Computed values

Formula  Symmetry  System  Functional  Remark  Result
NbMo2  Fmmm  -  PET-MAD-S 1.6 (machine-learned potential)  -  B_0 160 GPa
Ge2SiC (11-20)  R3m  t_film = 7.1 Å  rSCAN  -  density of states N(E) averaged over approximately E_F ± 0.2 eV 0.173 states/eV per atom
4Hb-TaSe2  P63/mmc  sheet, 3 layers  PBE+D3(BJ)  -  electron work function 4.70 eV
ordered Ga0.25Al0.75As  P-3m1  -  DFT-r2SCAN  -  density of states N(E) averaged over approximately E_F ± 0.4 eV 0.257 states/eV per atom
Sn4S5Te3  Cm  -  DFT-PBEsol  -  density of states N(E) averaged over approximately E_F ± 0.4 eV 0.195 states/eV per atom
NbPSe  Immm  (100) surface, 6.9 Å film  DFT-r2SCAN  doubtful: it includes the strain energy of another functional's geometry  E_surf 1.19 J/m2
rocksalt MgTe (001)  -  t_film = 17.9 Å  PBE+D3  doubtful: it includes the strain energy of another functional's geometry  E_surf 0.44 J/m2
RbC2N3  Pbcm  -  HSE06@PBE  -  calculated direct band gap 5.834 eV
2H-MoTe2  P63/mmc  neutral H interstitial, 24-atom cell, Te-rich  MS2  doubtful: it includes the strain energy of another functional's geometry  energy of formation 0.69 eV
Ru2Ni2SiGe  P3m1  (11-20) surface, 4.1 Å film  DFT-PBE  -  E_surf 1.64 J/m2
Mg3MnTe4  P-4m2  neutral Mn interstitial, 32-atom cell  DFT (LDA)  doubtful: the moment doesn't fit the electron count, so bands are partly filled on this k-mesh  calculated largest eigenvalue gap in the neighborhood of the Fermi level 0.313 eV; calculated occupied-unoccupied gap 0.000 eV
CoNi4Al3Si2  Amm2  -  MACE-MPA-0 (machine-learned potential)  -  polycrystalline shear wave velocity 2.904 km s⁻¹; θ_D from elastic constants 431.8 K